Relaxed structures from a DFT study of Pd on Ge's site at the perfect screw dislocation in Ge (Fd-3m)

They can include metastable forms and reference structures, such as a clean host or a free molecule. Learned potentials proposed many of the starting structures, and made any amorphous part.

The defect in the dipole's cell (Ge575Pd), relaxed in r2SCAN:
576
Lattice="21.2816 -19.7002 2.0054 20.7081 19.7002 -2.014 0 0 16.0607" pbc="T T T"
Ge 30.17 10.251 -1.02
Ge 27.834 9.483 -0.784
Ge 13.864 6.898 -0.65
Ge 13.869 9.357 -0.708
Ge 25.519 6.197 -0.564
Ge 16.186 10.203 -0.573
Ge 23.173 10.288 -0.569
Ge 25.487 13.593 -0.613
Ge 18.552 6.138 -0.483
Ge 20.866 6.984 -0.475
Ge 20.855 9.444 -0.521
Ge 16.186 12.664 -0.545
Ge 23.166 12.75 -0.519
Ge 18.501 13.506 -0.472
Ge 18.586 3.679 -0.335
Ge 18.476 15.964 -0.34
Ge 20.782 16.819 -0.321
Ge 20.717 19.274 -0.069
Ge 16.451 0.371 -0.024
Ge 40.811 0.402 -0.009
Ge 14.192 -0.478 0.051
Ge 5.835 0.475 0.081
Ge 30.069 0.55 0.288
Ge 25.754 -3.664 0.425
Ge 14.12 -2.944 0.373
Ge 5.709 2.925 0.375
Ge 36.07 3.62 0.386
Ge 33.756 2.755 0.514
Ge 28.072 -2.817 0.566
Ge 8.043 3.672 0.634
Ge 11.831 -6.299 0.74
Ge 11.839 -3.878 0.664
Ge 8.037 6.152 0.744
Ge 30.462 -6.974 0.886
Ge 31.343 6.968 0.866
Ge 31.346 9.43 0.937
Ge 30.462 -9.441 0.971
Ge 10.343 9.416 1.034
Ge 9.475 -6.988 1.076
Ge 10.354 6.949 1.103
Ge 32.776 -6.171 1.238
Ge 28.991 6.278 1.208
Ge 32.774 -3.692 1.338
Ge 28.982 3.858 1.29
Ge 12.686 10.189 1.252
Ge 26.678 10.291 1.28
Ge 26.675 12.76 1.341
Ge 7.065 -2.773 1.434
Ge 12.752 2.793 1.41
Ge 15.05 6.103 1.405
Ge 17.362 9.4 1.448
Ge 24.35 9.474 1.42
Ge 22.04 6.169 1.54
Ge 17.369 6.94 1.498
Ge 24.355 7.014 1.456
Ge 19.678 10.244 1.487
Ge 19.668 12.703 1.529
Ge 15.01 13.479 1.45
Ge 21.982 13.547 1.515
Ge 4.749 -3.638 1.554
Ge 35.106 -2.942 1.588
Ge 26.704 2.92 1.588
Ge 15.071 3.639 1.557
Ge 10.755 -0.569 1.674
Ge 19.761 2.855 1.708
Ge 22.066 3.708 1.682
Ge 21.949 16.005 1.657
Ge 34.981 -0.494 1.872
Ge 26.631 0.455 1.915
Ge 17.546 -0.464 2.047
Ge 24.375 -0.4 2.001
Ge 2.291 0.431 1.971
Ge 12.973 0.364 1.967
Ge 19.844 0.399 1.992
Ge 37.299 0.369 1.975
Ge 6.973 -0.338 2.112
Ge 20.037 -16.844 2.258
Ge 22.344 -15.992 2.275
Ge 22.236 -3.705 2.319
Ge 17.604 -2.926 2.296
Ge 37.251 2.816 2.342
Ge 22.318 -13.536 2.403
Ge 15.292 -3.76 2.385
Ge 24.541 -2.847 2.361
Ge 4.534 3.747 2.389
Ge 17.652 -12.774 2.457
Ge 24.628 -12.685 2.516
Ge 17.638 -10.312 2.503
Ge 19.953 -9.469 2.466
Ge 19.955 -7.012 2.453
Ge 15.307 -6.217 2.522
Ge 22.269 -6.163 2.472
Ge 15.33 -13.612 2.552
Ge 24.62 -10.225 2.588
Ge 26.951 -6.924 2.642
Ge 10.628 -2.895 2.611
Ge 12.97 -9.5 2.714
Ge 26.939 -9.382 2.714
Ge 12.991 -7.05 2.736
Ge 29.308 -3.657 2.704
Ge 32.539 3.634 2.651
Ge 29.29 -6.131 2.829
Ge 9.198 3.008 2.767
Ge 32.533 6.103 2.791
Ge 30.094 0.591 2.931
Ge 9.103 0.597 3.048
Ge 30.176 10.265 3.011
Ge 33.978 -7.058 3.244
Ge 8.301 -6.131 3.156
Ge 30.19 3.001 3.211
Ge 11.546 6.111 3.18
Ge 8.316 -3.656 3.277
Ge 11.551 3.64 3.32
Ge 27.842 7.02 3.282
Ge 13.862 9.395 3.308
Ge 27.844 9.481 3.268
Ge 31.618 -2.898 3.367
Ge 13.871 6.928 3.371
Ge 16.188 10.213 3.439
Ge 23.172 10.279 3.445
Ge 25.484 13.58 3.39
Ge 18.546 6.129 3.529
Ge 25.52 6.202 3.46
Ge 20.862 6.977 3.536
Ge 20.854 9.436 3.491
Ge 16.18 12.672 3.47
Ge 23.165 12.74 3.493
Ge 18.495 13.516 3.545
Ge 36.278 -3.763 3.592
Ge 3.544 -2.834 3.624
Ge 16.265 2.814 3.623
Ge 25.538 3.743 3.591
Ge 38.585 -2.918 3.69
Ge 23.235 2.891 3.712
Ge 18.576 3.668 3.675
Ge 18.469 15.977 3.681
Ge 20.775 16.828 3.7
Ge 38.53 -0.461 3.926
Ge 27.967 -0.346 3.867
Ge 3.377 -0.389 3.975
Ge 21.005 -0.429 4.032
Ge 16.311 0.366 3.995
Ge 23.287 0.435 3.998
Ge 33.961 0.362 4.008
Ge 40.831 0.391 3.974
Ge 20.692 19.283 3.977
Ge 13.992 -0.495 4.102
Ge 5.635 0.464 4.062
Ge 23.52 -16.819 4.254
Ge 18.856 -16.036 4.299
Ge 18.775 -3.765 4.324
Ge 21.072 -2.889 4.297
Ge 31.747 -0.574 4.304
Ge 18.826 -13.576 4.443
Ge 21.148 -12.737 4.415
Ge 25.741 -3.646 4.436
Ge 14.116 -2.944 4.39
Ge 5.706 2.927 4.39
Ge 36.053 3.629 4.413
Ge 25.789 -13.493 4.536
Ge 21.11 -10.28 4.477
Ge 16.444 -9.5 4.51
Ge 16.48 -7.043 4.518
Ge 23.445 -6.965 4.511
Ge 18.81 -6.239 4.48
Ge 28.056 -2.78 4.549
Ge 14.15 -12.797 4.605
Ge 23.427 -9.428 4.582
Ge 25.765 -6.114 4.602
Ge 11.782 -3.691 4.642
Ge 33.738 2.789 4.562
Ge 28.115 -12.685 4.709
Ge 14.138 -10.342 4.67
Ge 28.091 -10.229 4.75
Ge 11.785 -6.171 4.745
Ge 7.987 3.861 4.689
Ge 7.994 6.282 4.774
Ge 30.462 -6.99 4.906
Ge 31.354 6.949 4.873
Ge 30.435 -9.45 4.994
Ge 10.362 9.426 5.041
Ge 31.359 9.416 4.954
Ge 9.468 -6.968 5.104
Ge 10.352 6.965 5.109
Ge 32.819 -6.303 5.238
Ge 29.039 6.15 5.239
Ge 32.827 -3.884 5.312
Ge 29.041 3.67 5.346
Ge 12.693 10.209 5.293
Ge 26.659 10.317 5.296
Ge 7.076 -2.815 5.415
Ge 15.049 6.088 5.417
Ge 24.344 9.474 5.438
Ge 26.659 12.774 5.361
Ge 12.763 2.757 5.457
Ge 17.369 6.935 5.513
Ge 24.347 7.013 5.473
Ge 17.362 9.398 5.46
Ge 19.681 10.242 5.498
Ge 19.673 12.704 5.539
Ge 15.016 13.484 5.475
Ge 21.99 13.552 5.526
Ge 4.756 -3.658 5.556
Ge 35.106 -2.948 5.601
Ge 26.708 2.921 5.604
Ge 15.08 3.619 5.575
Ge 22.033 6.172 5.553
Ge 9.071 0.551 5.69
Ge 19.754 2.857 5.718
Ge 22.059 3.713 5.692
Ge 21.961 16.014 5.667
Ge 35.179 -0.485 5.921
Ge 26.83 0.472 5.895
Ge 17.54 -0.464 6.005
Ge 6.854 -0.386 5.975
Ge 24.511 -0.395 6.01
Ge 2.282 0.443 6.044
Ge 19.821 0.4 5.978
Ge 37.436 0.364 5.997
Ge 12.855 0.322 6.13
Ge 20.039 -16.858 6.265
Ge 22.345 -16.015 6.278
Ge 22.245 -3.712 6.342
Ge 17.593 -2.922 6.291
Ge 37.261 2.806 6.347
Ge 22.306 -13.557 6.417
Ge 15.288 -3.769 6.402
Ge 24.557 -2.843 6.389
Ge 4.533 3.752 6.397
Ge 17.621 -12.78 6.467
Ge 24.608 -12.68 6.541
Ge 17.596 -10.324 6.494
Ge 19.929 -9.621 6.526
Ge 19.981 -7.112 6.506
Ge 15.308 -6.228 6.531
Ge 22.273 -6.182 6.506
Ge 15.313 -13.615 6.575
Ge 9.199 2.875 6.633
Ge 24.533 -10.221 6.655
Ge 12.984 -9.501 6.712
Ge 26.903 -9.416 6.744
Ge 12.984 -7.04 6.7
Ge 26.943 -6.951 6.651
Ge 29.266 -3.662 6.689
Ge 32.507 3.638 6.701
Ge 29.272 -6.136 6.837
Ge 10.629 -3.022 6.775
Ge 32.522 6.113 6.82
Ge 31.718 -0.616 6.946
Ge 30.176 10.252 7.02
Ge 10.725 -0.613 7.062
Ge 8.28 -6.125 7.183
Ge 31.621 -3.027 7.234
Ge 11.527 6.107 7.186
Ge 27.834 7.031 7.247
Ge 33.976 -7.034 7.31
Ge 8.277 -3.656 7.327
Ge 11.511 3.633 7.302
Ge 13.872 9.36 7.315
Ge 27.84 9.482 7.252
Ge 30.2 2.88 7.376
Ge 13.866 6.901 7.378
Ge 25.487 13.595 7.417
Ge 18.553 6.138 7.546
Ge 25.521 6.197 7.468
Ge 20.856 9.444 7.508
Ge 16.189 10.206 7.452
Ge 23.174 10.288 7.461
Ge 16.188 12.667 7.484
Ge 23.167 12.751 7.511
Ge 36.279 -3.758 7.605
Ge 3.565 -2.835 7.627
Ge 16.283 2.821 7.648
Ge 25.536 3.739 7.61
Ge 20.867 6.984 7.554
Ge 18.502 13.51 7.557
Ge 38.584 -2.908 7.717
Ge 23.228 2.894 7.717
Ge 18.587 3.679 7.693
Ge 18.478 15.97 7.691
Ge 20.783 16.828 7.709
Ge 33.85 0.323 7.873
Ge 38.531 -0.452 7.996
Ge 3.517 -0.383 7.995
Ge 20.984 -0.423 8.017
Ge 27.858 -0.375 8.028
Ge 16.451 0.373 8
Ge 23.284 0.436 7.962
Ge 40.813 0.413 8.021
Ge 20.717 19.286 7.963
Ge 14.192 -0.479 8.081
Ge 5.836 0.478 8.11
Ge 23.507 -16.793 8.287
Ge 18.856 -16.048 8.303
Ge 21.068 -12.648 8.339
Ge 18.767 -3.742 8.316
Ge 21.068 -2.878 8.303
Ge 30.074 0.558 8.319
Ge 18.814 -13.593 8.437
Ge 14.12 -2.943 8.403
Ge 5.71 2.928 8.399
Ge 36.075 3.629 8.417
Pd 21.209 -10.246 8.464
Ge 16.48 -7.042 8.532
Ge 23.492 -6.932 8.539
Ge 18.8 -6.208 8.462
Ge 25.767 -3.641 8.457
Ge 33.76 2.761 8.546
Ge 25.796 -13.489 8.55
Ge 14.146 -12.779 8.63
Ge 16.495 -9.503 8.551
Ge 25.804 -6.096 8.622
Ge 28.082 -2.798 8.6
Ge 14.16 -10.311 8.699
Ge 23.428 -9.369 8.733
Ge 11.839 -3.878 8.695
Ge 8.044 3.674 8.662
Ge 28.113 -12.661 8.773
Ge 28.122 -10.207 8.778
Ge 11.831 -6.298 8.773
Ge 8.042 6.154 8.77
Ge 30.464 -6.97 8.915
Ge 31.351 6.972 8.9
Ge 30.463 -9.437 8.996
Ge 31.364 9.432 8.975
Ge 9.476 -6.987 9.108
Ge 10.359 6.952 9.13
Ge 10.361 9.42 9.056
Ge 28.997 6.282 9.241
Ge 32.78 -6.168 9.268
Ge 28.988 3.863 9.323
Ge 12.698 10.192 9.276
Ge 26.676 10.292 9.311
Ge 32.777 -3.688 9.367
Ge 12.753 2.796 9.439
Ge 15.051 6.104 9.434
Ge 26.675 12.761 9.371
Ge 7.065 -2.771 9.464
Ge 17.37 6.942 9.527
Ge 24.356 7.014 9.486
Ge 17.362 9.402 9.476
Ge 24.349 9.474 9.45
Ge 19.678 10.245 9.515
Ge 15.014 13.484 9.48
Ge 21.982 13.551 9.543
Ge 4.749 -3.635 9.584
Ge 35.109 -2.937 9.618
Ge 26.71 2.927 9.62
Ge 15.072 3.641 9.585
Ge 22.04 6.17 9.569
Ge 19.669 12.705 9.558
Ge 10.755 -0.568 9.703
Ge 19.761 2.857 9.737
Ge 22.067 3.709 9.711
Ge 21.949 16.01 9.686
Ge 34.986 -0.487 9.903
Ge 26.639 0.464 9.945
Ge 24.381 -0.386 10.033
Ge 12.973 0.367 9.995
Ge 19.844 0.402 10.019
Ge 37.304 0.378 10.007
Ge 2.283 0.466 9.993
Ge 17.545 -0.46 10.068
Ge 6.974 -0.335 10.14
Ge 20.037 -16.826 10.286
Ge 22.326 -15.925 10.283
Ge 17.602 -2.92 10.309
Ge 22.28 -13.428 10.383
Ge 15.293 -3.761 10.412
Ge 22.249 -3.675 10.352
Ge 24.554 -2.829 10.393
Ge 37.259 2.828 10.372
Ge 4.539 3.754 10.411
Ge 17.669 -12.755 10.473
Ge 24.621 -12.653 10.538
Ge 17.761 -10.29 10.502
Ge 20.126 -9.43 10.461
Ge 19.984 -6.979 10.485
Ge 15.311 -6.219 10.546
Ge 22.289 -6.125 10.504
Ge 15.344 -13.6 10.582
Ge 24.707 -10.193 10.638
Ge 10.628 -2.894 10.64
Ge 26.978 -6.908 10.676
Ge 29.323 -3.644 10.733
Ge 32.549 3.643 10.683
Ge 12.993 -9.499 10.753
Ge 27.011 -9.362 10.769
Ge 12.996 -7.049 10.766
Ge 9.199 3.009 10.795
Ge 32.548 6.113 10.823
Ge 29.312 -6.116 10.864
Ge 30.102 0.598 10.963
Ge 30.176 10.267 11.038
Ge 9.104 0.598 11.077
Ge 8.301 -6.129 11.187
Ge 30.198 3.008 11.243
Ge 11.548 6.112 11.209
Ge 33.983 -7.054 11.274
Ge 8.316 -3.654 11.307
Ge 11.552 3.641 11.349
Ge 27.843 7.023 11.313
Ge 13.864 9.396 11.338
Ge 27.844 9.483 11.298
Ge 31.63 -2.887 11.4
Ge 13.872 6.929 11.401
Ge 25.482 13.584 11.416
Ge 25.521 6.205 11.491
Ge 20.851 9.437 11.52
Ge 16.188 10.213 11.468
Ge 23.169 10.28 11.473
Ge 16.181 12.672 11.5
Ge 23.164 12.741 11.522
Ge 36.282 -3.757 11.622
Ge 3.541 -2.823 11.647
Ge 25.541 3.747 11.622
Ge 18.545 6.13 11.559
Ge 20.86 6.977 11.565
Ge 18.495 13.516 11.575
Ge 38.589 -2.91 11.721
Ge 16.264 2.815 11.652
Ge 23.236 2.898 11.743
Ge 18.575 3.669 11.704
Ge 18.469 15.977 11.71
Ge 20.775 16.828 11.73
Ge 27.973 -0.339 11.897
Ge 38.535 -0.451 11.958
Ge 3.375 -0.373 11.995
Ge 16.311 0.366 12.021
Ge 23.291 0.445 12.029
Ge 33.97 0.375 12.039
Ge 40.835 0.407 12.008
Ge 20.693 19.282 12.006
Ge 13.991 -0.493 12.13
Ge 21.008 -0.413 12.062
Ge 5.636 0.466 12.09
Ge 23.509 -16.768 12.274
Ge 18.862 -16.017 12.332
Ge 18.775 -3.725 12.338
Ge 21.077 -2.866 12.326
Ge 31.756 -0.564 12.335
Ge 14.116 -2.942 12.416
Ge 5.708 2.93 12.417
Ge 36.069 3.648 12.446
Ge 18.838 -13.555 12.466
Ge 25.799 -13.489 12.546
Ge 21.151 -12.695 12.452
Ge 21.164 -10.235 12.533
Ge 16.531 -9.492 12.535
Ge 16.492 -7.032 12.539
Ge 23.466 -6.948 12.535
Ge 18.801 -6.185 12.487
Ge 25.752 -3.635 12.467
Ge 14.171 -12.786 12.637
Ge 23.488 -9.413 12.611
Ge 25.784 -6.102 12.632
Ge 28.068 -2.773 12.58
Ge 33.751 2.803 12.594
Ge 28.126 -12.68 12.733
Ge 14.197 -10.331 12.695
Ge 11.782 -3.689 12.671
Ge 7.989 3.862 12.717
Ge 28.165 -10.224 12.781
Ge 11.786 -6.169 12.772
Ge 7.998 6.281 12.801
Ge 30.477 -6.986 12.94
Ge 31.357 6.952 12.901
Ge 30.484 -9.447 13.026
Ge 31.364 9.418 12.975
Ge 9.469 -6.967 13.134
Ge 10.356 6.965 13.14
Ge 10.377 9.425 13.083
Ge 32.829 -6.296 13.27
Ge 32.836 -3.876 13.344
Ge 29.041 6.153 13.268
Ge 12.701 10.208 13.329
Ge 26.654 10.319 13.322
Ge 7.075 -2.813 13.444
Ge 29.043 3.673 13.376
Ge 15.048 6.087 13.448
Ge 26.656 12.777 13.389
Ge 12.762 2.757 13.487
Ge 17.367 6.934 13.544
Ge 24.345 7.015 13.502
Ge 17.358 9.397 13.492
Ge 24.34 9.475 13.466
Ge 19.678 10.241 13.53
Ge 15.016 13.483 13.506
Ge 4.753 -3.653 13.58
Ge 35.113 -2.938 13.633
Ge 26.71 2.924 13.635
Ge 15.079 3.617 13.606
Ge 22.031 6.174 13.584
Ge 19.672 12.703 13.569
Ge 21.989 13.55 13.556
Ge 9.071 0.551 13.72
Ge 19.752 2.861 13.749
Ge 22.057 3.716 13.723
Ge 21.96 16.011 13.696
Ge 26.835 0.475 13.926
Ge 17.538 -0.457 14.035
Ge 35.187 -0.475 13.952
Ge 6.853 -0.384 14.004
Ge 24.516 -0.386 14.041
Ge 19.819 0.405 14.01
Ge 37.444 0.377 14.029
Ge 2.285 0.439 14.071
Ge 12.855 0.322 14.16
Ge 20.045 -16.838 14.297
Ge 22.349 -15.983 14.318
Ge 17.591 -2.914 14.321
Ge 22.326 -13.524 14.449
Ge 15.288 -3.765 14.428
Ge 22.254 -3.685 14.368
Ge 24.565 -2.832 14.417
Ge 37.278 2.821 14.378
Ge 4.538 3.744 14.429
Ge 17.662 -12.753 14.503
Ge 19.976 -9.443 14.537
Ge 19.969 -6.988 14.505
Ge 22.287 -6.145 14.517
Ge 15.343 -13.592 14.61
Ge 24.641 -12.685 14.559
Ge 17.662 -10.292 14.553
Ge 24.648 -10.227 14.631
Ge 15.308 -6.225 14.553
Ge 12.993 -9.499 14.724
Ge 12.985 -7.039 14.727
Ge 26.957 -6.948 14.679
Ge 29.275 -3.661 14.717
Ge 9.198 2.875 14.664
Ge 32.506 3.637 14.731
Ge 26.972 -9.414 14.753
Ge 10.629 -3.022 14.804
Ge 32.522 6.112 14.848
Ge 29.28 -6.132 14.867
Ge 31.721 -0.615 14.975
Ge 10.725 -0.613 15.092
Ge 8.28 -6.124 15.212
Ge 11.524 6.105 15.218
Ge 33.978 -7.034 15.343
Ge 31.625 -3.024 15.265
Ge 11.51 3.631 15.335
Ge 27.831 7.032 15.275
Ge 8.276 -3.655 15.356
Ge 30.196 2.875 15.405
Ge 36.279 -3.76 15.635
Ge 25.534 3.74 15.639
Ge 38.582 -2.912 15.747
Ge 3.566 -2.841 15.656
Ge 16.283 2.82 15.681
Ge 23.227 2.894 15.747
Ge 33.849 0.322 15.903
Ge 38.53 -0.459 16.026
Ge 3.519 -0.394 16.022
Ge 20.982 -0.422 16.049
Ge 23.282 0.437 15.993
Ge 27.852 -0.389 16.062
Ge 23.514 -16.804 16.312
Ge 18.873 -16.021 16.342
Ge 21.066 -2.876 16.335
Ge 18.76 -3.726 16.354
Ge 18.839 -13.563 16.484
Ge 21.153 -12.72 16.467
Ge 21.148 -10.265 16.533
Ge 18.784 -6.185 16.499
Ge 25.806 -13.498 16.581
Ge 16.47 -9.493 16.575
Ge 23.462 -9.42 16.615
Ge 16.47 -7.033 16.562
Ge 23.454 -6.961 16.552
Ge 25.774 -6.126 16.643
Ge 14.147 -12.778 16.658
Ge 14.143 -10.309 16.719
Ge 28.12 -12.665 16.801
Ge 28.126 -10.212 16.815
